First-principles data

Compound	Case	Theory	Remark	C_Q(²H) [MHz]	Electric-field-gradient (EFG) asymmetry η
amorphous In-Ga-Zn oxide (In:Ga:Zn = 10:1:1)	H atom (neighbours In at 1.78 Å (which has 4 O), In at 2.10 Å (5 O); nearest O at 2.51 and 2.77 Å) at an O vacancy holding two H (charge 0; as two H on metals; the missing O was bonded to 3 In and 1 Zn; nearest metals In at 2.1 Å, In at 2.2 Å, Zn at 2.3 Å, In at 3.1 Å and In at 3.2 Å)	HSE06 on r2SCAN geometries	such values missed their lab check, which had only other elements; a learned potential made the glass	0.062	0.07
amorphous multicomponent oxide with In, Ga and Zn cations in a mole ratio of 5:1:3	H atom (of a hydroxyl; nearest O at 0.975 and 2.58 Å; its O has Zn at 1.96 Å (which has 4 O), In at 2.10 Å (5 O)) at interstitial H (charge -1; as a hydroxyl; nearest metals Zn at 2.4 Å, Zn at 2.5 Å, In at 2.5 Å, In at 2.9 Å and In at 3.3 Å)	HSE06 on r2SCAN geometries	such values missed their lab check, which had only other elements; a learned potential made the glass; it may ionize in a larger cell; metals trap two of the electrons, and in HSE06 such forms are almost never as stable as charge +1; includes a lasting rearrangement of the glass	0.277	0.04
amorphous InGaZnO4 of low density (5.53 g/cm³)	H atom (neighbours In at 1.81 Å (which has 4 O), In at 2.08 Å (4 O); nearest O at 2.61 and 2.72 Å) at an O vacancy holding one H (charge +1; as H on metal; the missing O was bonded to 2 In and 1 Zn; nearest metals In at 1.9 Å, In at 2.0 Å, In at 3.2 Å, Zn at 3.4 Å and In at 3.4 Å)	HSE06 on r2SCAN geometries	such values missed their lab check, which had only other elements; a learned potential made the glass; includes a lasting rearrangement of the glass	0.062	0.18
amorphous In-Ga-Zn oxide (In:Ga:Zn = 3:2:1)	H atom (of a hydroxyl; nearest O at 0.976 and 2.00 Å; its O has In at 2.07 Å (which has 5 O), In at 2.14 Å (6 O)) at interstitial H (charge +1; as a hydroxyl; nearest metals In at 2.6 Å, Ga at 2.6 Å, In at 2.8 Å, In at 3.1 Å and In at 3.1 Å)	r2SCAN	such values missed their lab check, which had only other elements; a learned potential made the glass; includes a lasting rearrangement of the glass	0.258	0.04
amorphous In-Ga-Zn oxide (In:Ga:Zn = 5:1:6)	H atom (of a hydroxyl; nearest O at 0.970 and 2.22 Å; its O has Zn at 2.05 Å (which has 4 O), In at 2.37 Å (5 O), In at 2.41 Å (6 O)) at interstitial H (charge -1; as a hydroxyl; nearest metals Zn at 2.4 Å, Zn at 2.5 Å, In at 2.6 Å, In at 2.6 Å and In at 3.1 Å)	HSE06 on r2SCAN geometries	such values missed their lab check, which had only other elements; a learned potential made the glass; it may ionize in a larger cell; metals trap two of the electrons, and in HSE06 such forms are almost never as stable as charge +1; includes a lasting rearrangement of the glass	0.293	0.04
amorphous indium gallium oxide with an atomic In:Ga ratio of 3:1	H atom (neighbours In at 1.80 Å (which has 5 O), In at 1.92 Å (5 O); nearest O at 2.48 and 2.51 Å) at interstitial H (charge -1; as H on metal; nearest metals In at 1.8 Å, In at 1.9 Å, Ga at 2.8 Å, Ga at 3.2 Å and In at 3.5 Å)	LAK on r2SCAN geometries	such values missed their lab check, which had only other elements; a learned potential made the glass; usually not the lowest form at this charge	0.067	0.23
amorphous In-Ga-Zn oxide (In:Ga:Zn = 1:1:2)	H atom (neighbours In at 1.85 Å (which has 4 O), Zn at 1.98 Å (4 O); nearest O at 2.62 and 2.64 Å) at an O vacancy holding one H (charge +1; as H on metal; the missing O was bonded to 1 In, 1 Ga and 2 Zn; nearest metals Zn at 1.6 Å, In at 2.0 Å, Ga at 2.5 Å, Zn at 3.1 Å and Zn at 3.3 Å)	HSE06 on r2SCAN geometries	such values missed their lab check, which had only other elements; a learned potential made the glass; includes a lasting rearrangement of the glass	0.034	0.59
amorphous multicomponent oxide with In, Ga and Zn cations in a mole ratio of 2:1:1	H atom (neighbours In at 1.88 Å (which has 4 O), In at 2.19 Å (5 O); nearest O at 2.73 and 2.89 Å) at an O vacancy holding one H (charge +1; as H on metal; the missing O was bonded to 4 In; nearest metals In at 2.0 Å, In at 2.3 Å, In at 2.5 Å, In at 2.7 Å and In at 3.6 Å)	r2SCAN	such values missed their lab check, which had only other elements; a learned potential made the glass	0.042	0.36
amorphous indium zinc oxide with an atomic In:Zn ratio of 1:3	H atom (neighbours Zn at 1.62 Å (which has 4 O), In at 1.96 Å (5 O); nearest O at 2.60 and 2.70 Å; H at 2.18 Å) at an O vacancy holding two H (charge 0; as two H on metals; the missing O was bonded to 1 In and 3 Zn; nearest metals Zn at 2.1 Å, Zn at 2.1 Å, Zn at 2.3 Å, In at 2.3 Å and Zn at 3.2 Å)	HSE06 on r2SCAN geometries	such values missed their lab check, which had only other elements; a learned potential made the glass	0.061	0.46
amorphous multicomponent oxide with In, Ga and Zn cations in a mole ratio of 3:1:2	H atom (neighbours In at 1.70 Å (which has 5 O), Ga at 1.88 Å (4 O); nearest O at 2.11 and 2.61 Å) at interstitial H (charge -1; as H on metal; nearest metals In at 1.7 Å, Ga at 1.9 Å, Zn at 2.9 Å, Ga at 3.0 Å and Ga at 3.2 Å)	r2SCAN	such values missed their lab check, which had only other elements; a learned potential made the glass; usually not the lowest form at this charge	0.075	0.17
amorphous Ga2O3	H atom (neighbours Ga at 1.62 Å (which has 4 O), Ga at 2.04 Å (4 O), Ga at 2.18 Å (4 O); nearest O at 2.44 and 2.45 Å) at an O vacancy holding one H (charge +1; as H on metal; the missing O was bonded to 3 Ga; nearest metals Ga at 1.7 Å, Ga at 2.0 Å, Ga at 2.0 Å, Ga at 2.9 Å and Ga at 3.1 Å)	r2SCAN	such values missed their lab check, which had only other elements; a learned potential made the glass	0.068	0.34
amorphous In-Ga-Zn oxide (In:Ga:Zn = 3:1:1)	H atom (neighbours In at 1.80 Å (which has 5 O), In at 1.97 Å (5 O), Zn at 2.13 Å (4 O); nearest O at 2.37 and 2.45 Å) at an O vacancy holding one H (charge +1; as H on metal; the missing O was bonded to 2 In and 1 Zn; nearest metals In at 1.8 Å, Zn at 1.9 Å, In at 2.1 Å, In at 3.3 Å and Zn at 3.4 Å)	HSE06 on r2SCAN geometries	such values missed their lab check, which had only other elements; a learned potential made the glass; includes a lasting rearrangement of the glass	0.054	0.28
amorphous multicomponent oxide with In, Ga and Zn cations in a mole ratio of 2:3:1	H atom (of a hydroxyl; nearest O at 0.986 and 1.77 Å; its O has Ga at 1.93 Å (which has 4 O), In at 2.17 Å (6 O)) at interstitial H (charge -1; as a hydroxyl; nearest metals Ga at 2.4 Å, In at 2.6 Å, Ga at 2.6 Å, In at 3.0 Å and Zn at 3.1 Å)	HSE06 on r2SCAN geometries	such values missed their lab check, which had only other elements; a learned potential made the glass; metals trap two of the electrons, and in HSE06 such forms are almost never as stable as charge +1	0.226	0.13
amorphous indium zinc oxide with an atomic In:Zn ratio of 5:1	H atom (neighbours Zn at 1.76 Å (which has 3 O), In at 1.84 Å (5 O); nearest O at 2.75 and 2.75 Å; H at 2.28 Å) at an O vacancy holding two H (charge 0; as two H on metals; the missing O was bonded to 4 In and 1 Zn; nearest metals Zn at 1.7 Å, In at 2.4 Å, In at 2.6 Å, In at 2.7 Å and In at 2.7 Å)	HSE06 on r2SCAN geometries	such values missed their lab check, which had only other elements; a learned potential made the glass	0.054	0.47
amorphous gallium zinc oxide with an atomic Ga:Zn ratio of 2:1	H atom (neighbours Ga at 1.61 Å (which has 4 O); nearest O at 2.60 and 2.75 Å) at an O vacancy holding one H (charge +1; as H on metal; the missing O was bonded to 3 Ga; nearest metals Ga at 1.9 Å, Ga at 2.4 Å, Ga at 2.6 Å, Ga at 3.0 Å and Zn at 3.3 Å)	HSE06 on r2SCAN geometries	such values missed their lab check, which had only other elements; a learned potential made the glass; includes a lasting rearrangement of the glass	0.064	0.13
amorphous In-Ga-Zn oxide (In:Ga:Zn = 1:3:2)	H atom (of a hydroxyl; nearest O at 0.982 and 1.74 Å; its O has Zn at 1.98 Å (which has 5 O), In at 2.15 Å (6 O)) at interstitial H (charge -1; as a hydroxyl; nearest metals Zn at 2.4 Å, In at 2.7 Å, In at 2.8 Å, Ga at 2.8 Å and Ga at 3.0 Å)	r2SCAN	such values missed their lab check, which had only other elements; a learned potential made the glass; it may ionize in a larger cell; metals trap two of the electrons, and in HSE06 such forms are almost never as stable as charge +1	0.235	0.04
amorphous multicomponent oxide with In, Ga and Zn cations in a mole ratio of 4:2:3	H atom (neighbours Ga at 1.56 Å (which has 3 O); nearest O at 2.92 and 2.95 Å) at an O vacancy holding one H (charge +1; as H on metal; the missing O was bonded to 1 In, 1 Ga and 1 Zn; nearest metals Ga at 1.9 Å, Zn at 2.3 Å, In at 2.6 Å, Zn at 3.0 Å and In at 3.5 Å)	LAK on r2SCAN geometries	such values missed their lab check, which had only other elements; a learned potential made the glass	0.078	0.09
amorphous Ga-Zn oxide (Ga:Zn = 1:1)	H atom (of a hydroxyl; nearest O at 0.988 and 1.76 Å; its O has Ga at 1.93 Å (which has 5 O), Zn at 2.05 Å (5 O)) at interstitial H (charge -1; as a hydroxyl; nearest metals Ga at 2.4 Å, Ga at 2.5 Å, Zn at 2.5 Å, Ga at 2.7 Å and Ga at 2.9 Å)	HSE06 on r2SCAN geometries	such values missed their lab check, which had only other elements; a learned potential made the glass; metals trap two of the electrons, and in HSE06 such forms are almost never as stable as charge +1; includes a lasting rearrangement of the glass	0.222	0.05
amorphous multicomponent oxide with In, Ga and Zn cations in a mole ratio of 2:1:2	H atom (neighbours Ga at 1.57 Å (which has 3 O), In at 2.38 Å (5 O); nearest O at 2.50 and 2.77 Å) at an O vacancy holding two H (charge +2; as one H on metal and a hydroxyl; the missing O was bonded to 3 In and 1 Ga; nearest metals Ga at 1.8 Å, In at 2.3 Å, In at 2.5 Å, In at 2.5 Å and Ga at 3.6 Å)	r2SCAN	such values missed their lab check, which had only other elements; a learned potential made the glass	0.073	0.03
amorphous multicomponent oxide with In, Ga and Zn cations in a mole ratio of 2:2:1	H atom (of a hydroxyl; nearest O at 0.991 and 1.64 Å; its O has Zn at 1.92 Å (which has 4 O), In at 2.06 Å (5 O)) at interstitial H (charge -1; as a hydroxyl; nearest metals Zn at 2.4 Å, Ga at 2.5 Å, In at 2.5 Å, In at 3.0 Å and Ga at 3.2 Å)	HSE06 on r2SCAN geometries	such values missed their lab check, which had only other elements; a learned potential made the glass; it may ionize in a larger cell; metals trap two of the electrons, and in HSE06 such forms are almost never as stable as charge +1	0.209	0.09
amorphous multicomponent oxide with In, Ga and Zn cations in a mole ratio of 1:2:1	H atom (neighbours Ga at 1.64 Å (which has 3 O), Zn at 1.86 Å (4 O); nearest O at 2.81 and 2.87 Å) at an O vacancy holding one H (charge +1; as H on metal; the missing O was bonded to 1 In, 1 Ga and 1 Zn; nearest metals Ga at 1.7 Å, Zn at 1.9 Å, In at 2.9 Å, Zn at 3.5 Å and Ga at 3.5 Å)	HSE06 on r2SCAN geometries	such values missed their lab check, which had only other elements; a learned potential made the glass; includes a lasting rearrangement of the glass	0.085	0.04